Calculated properties

- AlSiTe in R-3m, no. 166: G0W0 with the Wannier-Mott model (from r2SCAN) (remark: estimated for the indirect exciton, with the direct one at 2.30 eV, and with the binding by the Wannier-Mott model) calculated G0W0+BSE optical gap 2.03 eV
- Sr3Si4P6 in P-1, no. 2, no spin: r²SCAN formation energy per atom -0.78 eV per atom
- KLi2As in Pmmn: HSE06 calculated smallest valence-to-conduction band separation at the same k-point 1.37 eV
- Mg2C in Fm-3m: r²SCAN rigidity modulus 89 GPa, Young modulus 205 GPa
- Ag2CuSbS4 in I-4, no. 82: r²SCAN rigidity modulus 16 GPa, Young modulus 43.6 GPa
- CrFe3As4 in Pm, no. 6: r2SCAN+DMFT at 600 K with a fixed double counting, paramagnetic Eg (DMFT, paramagnetic) 0.0 eV, instantaneous local moment from dynamical mean-field theory 2.826 μB, local magnetic moment at long times in dynamical mean-field theory 2.27 μB
- ordered YTe0.5Se0.5 in R3m, no. 160: the RPA on the bulk modulus (on r2SCAN's orbitals) RPA bulk modulus 73.9 GPa
- Ag2BeSnTe4 in I-42m: HSEsol volume 29.2 Å3/atom